Calculated properties

With r²SCAN, we obtain for SrAgAuSn2 (space group I-4m2) an average Bader volume per Sr atom of 20.9 Å3, an average Bader volume per Ag atom of 23.3 Å3, an average Bader volume per Au atom of 28.1 Å3 and an average Bader volume per Sn atom of 27.6 Å3.
With r²SCAN, we obtain for BaLaPt8B2 (space group P6/mmm) an average Bader volume per Ba atom of 22.5 Å3, an average Bader volume per La atom of 18.9 Å3, an average Bader volume per Pt atom of 18.8 Å3 and an average Bader volume per B atom of 6.3 Å3.
With r²SCAN, we obtain for SrP3 (space group C2/m) an average Bader volume per Sr atom of 19.0 Å3 and an average Bader volume per P atom of 23.4 Å3.
Calculations on CsKAs2P (space group Fmmm) with r2SCAN+rVV10 yield an average Bader volume per Cs atom of 41.0 Å3, an average Bader volume per K atom of 21.9 Å3, an average Bader volume per As atom of 35.9 Å3 and an average Bader volume per P atom of 33.3 Å3.
With r²SCAN, we obtain for Sr2Ca3Ag4 (space group P21/c) an average Bader volume per Sr atom of 23.5 Å3, an average Bader volume per Ca atom of 16.8 Å3 and an average Bader volume per Ag atom of 43.1 Å3.
With r²SCAN, we obtain for Dy2OS2 (space group Pnma) an average Bader volume per Dy atom of 14.9 Å3, an average Bader volume per O atom of 12.2 Å3 and an average Bader volume per S atom of 28.6 Å3.
Calculations on Bi2ClF5 (space group Immm) with r²SCAN yield an average Bader volume per Bi atom of 16.3 Å3, an average Bader volume per Cl atom of 28.5 Å3 and an average Bader volume per F atom of 13.3 Å3.
Calculations on HfMo2Al2 (space group P4/mbm) with r²SCAN yield an average Bader volume per Hf atom of 15.1 Å3, an average Bader volume per Mo atom of 22.8 Å3 and an average Bader volume per Al atom of 10.2 Å3.
With r2SCAN+rVV10, we obtain for LiSbBr6 (space group C2/m) an average Bader volume per Li atom of 3.9 Å3, an average Bader volume per Sb atom of 15.0 Å3 and an average Bader volume per Br atom of 38.7 Å3.
Calculations on Ag2TeS (space group P21) with r²SCAN yield an average Bader volume per Ag atom of 21.8 Å3, an average Bader volume per Te atom of 30.5 Å3 and an average Bader volume per S atom of 24.0 Å3.
With r²SCAN, we obtain for MgRh2Zn (space group Fm-3m) an average Bader volume per Mg atom of 4.9 Å3, an average Bader volume per Rh atom of 19.6 Å3 and an average Bader volume per Zn atom of 11.6 Å3.
Calculations on K2Be5As4 (space group Cmcm) with r²SCAN yield an average Bader volume per K atom of 17.5 Å3, an average Bader volume per Be atom of 2.9 Å3 and an average Bader volume per As atom of 34.1 Å3.
Calculations on C14H8O2N2Br2 (space group P-1) with r2SCAN+rVV10 yield an average Bader volume per C atom of 9.3 Å3, an average Bader volume per H atom of 4.8 Å3, an average Bader volume per O atom of 15.5 Å3, an average Bader volume per N atom of 14.4 Å3 and an average Bader volume per Br atom of 35.5 Å3.
Calculations on Mg2IBr3 (space group P-3m1) with r2SCAN+rVV10 yield an average Bader volume per Mg atom of 6.0 Å3, an average Bader volume per I atom of 46.5 Å3 and an average Bader volume per Br atom of 37.8 Å3.
With r2SCAN+U, we obtain for NiSeO2 (space group Pm) an average Bader volume per Ni atom of 9.8 Å3, an average Bader volume per Se atom of 18.8 Å3 and an average Bader volume per O atom of 12.4 Å3.
With r2SCAN+U, we obtain for Sr3Fe2VO9 (space group P-3m1) an average Bader volume per Sr atom of 15.2 Å3, an average Bader volume per Fe atom of 6.9 Å3, an average Bader volume per V atom of 6.1 Å3 and an average Bader volume per O atom of 12.0 Å3.
With r²SCAN, we obtain for RbTlCO3 (space group C2/m) an average Bader volume per Rb atom of 27.3 Å3, an average Bader volume per Tl atom of 35.0 Å3, an average Bader volume per C atom of 3.5 Å3 and an average Bader volume per O atom of 16.5 Å3.
Calculations on C6H14O5 (space group P21) with r2SCAN+rVV10 yield an average Bader volume per C atom of 6.9 Å3, an average Bader volume per H atom of 5.0 Å3 and an average Bader volume per O atom of 14.9 Å3.
With r2SCAN+rVV10, we obtain for Ba4RhAu (space group C2/c) an average Bader volume per Ba atom of 43.3 Å3, an average Bader volume per Rh atom of 42.1 Å3 and an average Bader volume per Au atom of 45.9 Å3.
With r²SCAN, we obtain for CaAg6Ga2 (space group P4/mmm) an average Bader volume per Ca atom of 14.7 Å3, an average Bader volume per Ag atom of 19.2 Å3 and an average Bader volume per Ga atom of 20.3 Å3.
Calculations on Tl4BiSc3Te8 (space group R-3m) with r2SCAN+rVV10 yield an average Bader volume per Tl atom of 31.4 Å3, an average Bader volume per Bi atom of 25.4 Å3, an average Bader volume per Sc atom of 12.2 Å3 and an average Bader volume per Te atom of 40.8 Å3.
With r²SCAN, we obtain for BaPd6In6 (space group Immm) an average Bader volume per Ba atom of 23.8 Å3, an average Bader volume per Pd atom of 19.3 Å3 and an average Bader volume per In atom of 19.7 Å3.
With r²SCAN, we obtain for Nb2IrSi2 (space group P4/mbm) an average Bader volume per Nb atom of 14.1 Å3, an average Bader volume per Ir atom of 22.1 Å3 and an average Bader volume per Si atom of 12.6 Å3.
With r²SCAN, we obtain for Zn2Si2As3P (space group C2) an average Bader volume per Zn atom of 15.2 Å3, an average Bader volume per Si atom of 12.2 Å3, an average Bader volume per As atom of 28.1 Å3 and an average Bader volume per P atom of 27.1 Å3.